Simulation summary

Q: What does optB86b-vdW give for BSCl in P3̄m1, #164?
A: The calculated band gap is 2.45 eV.